First-principles data

* Si$_3$Se$_2$O$_4$ (C2), B substituting for Si (B$_{\mathrm{Si}}$) (4-fold site), 1 in 9: r2SCAN+rVV10 (remark: doubtful: it includes the strain energy of another functional's geometry) substitution energy 2.20 eV
* Na$_5$LiC$_6$ (010) surface (Imm2), 12.1 Å film: LDA ionization energy 4.93 eV
* Mo2SSe3 (P3m1), Br substituting for Se (site 2 of 3), 1 in 12: PBE (remark: doubtful: it includes the strain energy of another functional's geometry) substitution energy 1.27 eV
* Si$_2$GeN$_4$ (P2$_1$/m): HSE06 calculated smallest direct gap 5.403 eV